Crystal & System & Theory & Remark & Highest filled level relative to the polar Pca21 phase's (aligned at the anions) [eV] & Lowest empty level relative to the polar Pca21 phase's (aligned at the anions) [eV] \\
\hline
Sr/Nb co-doped orthorhombic Pbcn HfO2 with 6.25% Sr and 12.5% Nb on the cation sites & stress-free, one quasi-random Hf26Nb4Sr2O64 cell & HSE06 on r²SCAN+rVV10 geometries & not checked against measurements & -0.19 & -0.06 \\